Simulation summary

Calculations on an O vacancy near the interface of SiO2 on Si3N4 (0.2 Å into the amorphous Si3N4 from interface 1) with HISS (remark: one site in one model; the carrier is trapped on other atoms nearby; the same calculation in HSE06 missed its lab check) yield a 0/-1 CTL referenced to the VBM of amorphous Si3N4 of 3.98 eV.